Calculated properties

aqueous-phase ligand exchange equilibrium [Al(H2O)6]³⁺ + C6H15NO3 ⇄ [Al(C6H15NO3)(H2O)5]³⁺ + H2O, ligand, in any protonation state: triethanolamine / ωB97M-V/SMD//B3LYP-D4 with no outer waters (remark: this method missed its lab check; the method's mean absolute error on like measurements is 9.3 log units) / decadic logarithm of the complexation constant at 25 °C: 13.6 / standard Gibbs free energy of reaction at 25 °C: -77.8 kJ mol⁻¹
aqueous complexation reaction [Rh(H2O)6]³⁺ + CH2N5⁻ = [Rh(CH3N5)(OH)(H2O)4]²⁺ + H2O, ligand, in any protonation state: 5-aminotetrazolate / ωB97M-V/C-PCM//B3LYP-D4 with no outer waters (remark: the same calculation in ωB97M-V/SMD missed its lab check) / decadic logarithm of the complexation constant at 25 °C: 32.3
the aqueous equilibrium [Ru(C2O4)(H2O)4] + C2O4²⁻ ⇌ [Ru(C2O4)2(H2O)2]²⁻ + 2 H2O, ligand, in any protonation state: oxalate / PBE0-D3(BJ)/SMD//B3LYP-D4 with 12 explicit outer waters (remark: the same calculation in ωB97M-V/SMD missed its lab check; the method's mean absolute error on like measurements is 3.3 log units) / decadic logarithm of the complexation constant at 25 °C: 4.2
conversion of aqueous [Co(NO3)(H2O)5]²⁺ to [Co(NO3)2(H2O)4]⁺ by uptake of NO3⁻ and loss of H2O, ligand, in any protonation state: nitrate / ωB97M-V/SMD//B3LYP-D4 with no outer waters (remark: this method missed its lab check; the method's mean absolute error on like measurements is 9.3 log units) / decadic logarithm of the complexation constant at 25 °C: 3.5 / standard Gibbs free energy of reaction at 25 °C: -19.9 kJ mol⁻¹
reaction [Y(H2O)8]³⁺ + Br⁻ ⇌ [YBr(H2O)7]²⁺ + H2O in aqueous solution / ωB97M-V/SMD//B3LYP-D4 with 12 explicit outer waters plus a DLPNO-CCSD(T) correction found without them (remark: the same calculation in ωB97M-V/SMD missed its lab check; the method's mean absolute error on like measurements is 2.3 log units; a species may have a lower form) / decadic logarithm of the complexation constant at 25 °C: -1.1